Calculated properties

When the reaction Sn-O + CH3OH → Sn-OCH3 + H-O of one molecule with one Sn-O bond in SnO2 (amorphous) (in the product state for one representative 2.13 Å Sn–O bond, attacked Sn initially coordinated by 6 O, leaving O by 3 Sn at 99° and 105° to that bond) is calculated with r2SCAN+rVV10 (remark: a learned potential made the glass; other bonds change too; the molecule falls apart with no barrier; the attacked bond doesn't fully break), the net Bader charge of the tin atom under attack is 2.56 e, the Bader charge of the leaving oxygen is -1.27 e, the Bader charge on the O atom of the molecule is -1.23 e and the Bader charge on the transferred H atom is 0.66 e.